First-principles data

6-atom Mn nucleus on an Ag(111) substrate, most stable configuration found, no reaction with the surface
functional: DFT (PBEsol)
remark: the same calculation in r2SCAN+rVV10 missed its lab check
binding energy per atom against isolated adatoms (positive if bound): 0.61 eV
energy to detach one atom as an isolated adatom: 0.86 eV
binding energy per atom against free atoms (positive if bound): 2.92 eV
energy to split into adsorbed clusters of 4 and 2 atoms: 1.50 eV
energy to split into adsorbed clusters of 3 and 3 atoms: 1.40 eV